Simulation summary

optB86b-vdW on r²SCAN geometries run on V2N (space group P-31m), Zn on V's site (remark: not checked against measurements) finished: solution energy (against bulk Zn and bulk V) = 2.68 eV
optB86b-vdW on r²SCAN geometries run on hexagonal zirconium diboride (space group P6/mmm), Na at the Zr position (remark: not checked against measurements; may not be converged with the cell's size) finished: solution energy (against bulk Na and bulk Zr) = 4.29 eV
PBEsol on rescaled r²SCAN geometries run on tetragonal TiAlN2 (space group I4_1/amd), I interstitial, most stable site, I taken from HI with release of H2 (remark: not checked against measurements; the small cell strains the interstitial, raising its energy) finished: solution energy (without zero-point energy) = 13.57 eV, solution energy (with zero-point energy from r2SCAN) = 13.60 eV
HSE06 on r²SCAN geometries run on Mo interstitial in a-Al2SiO5, charge 0, mean over cells' lowest sites (remark: not checked against measurements; a learned potential made the glass) finished: solution energy (against a free Mo atom) = -1.66 eV